{"formula": "BF2(NH3) + F⁻ channel of DEA to gaseous BF3(NH3)", "xc": "ωB97M-V//ωB97X-D3(BJ)", "remark": "not checked against measurements", "0 K thermochemical limit for the reaction [eV]": 4.09}
{"formula": "a 4-atom Ru cluster on monolayer WSe2", "case": "lowest heaped or upright form", "xc": "r²SCAN+rVV10", "d_min(Ru-Ru) in the cluster [Å]": 2.41, "shortest distance to a surface Se atom [Å]": 2.32, "Bader net charge on the supported cluster (positive = electron-deficient) [e]": 0.36, "total Hirshfeld spin moment of the cluster [μ_B]": 1.6, "metal–support adhesion energy of the whole cluster, with the free cluster held in its adsorbed shape (positive if bound) [eV]": 3.59}
{"formula": "gas-phase dissociative electron attachment e⁻ + WCl5(OiPr) → WCl4(OiPr) + Cl⁻", "xc": "B2GP-PLYP-D3(BJ)//ωB97X-D3(BJ)", "remark": "not checked against measurements", "0 K thermochemical limit for the reaction [eV]": -1.00}
{"formula": "aqueous cleavage of the Si-C bond of Si(OH)3-C2H5 (a cluster model of a low-k film, as made or after a plasma) by HF", "case": "3 further explicit waters, etchant at 1 mol/L, an alternative to the lowest path found, dissociative path", "xc": "ωB97M-V/C-PCM//B3LYP-D4", "remark": "this method missed its lab check; a structure keeps a stray imaginary mode", "ΔG‡(25 °C, largest rise from reactants or any earlier minimum) [kJ mol⁻¹]": 176.1}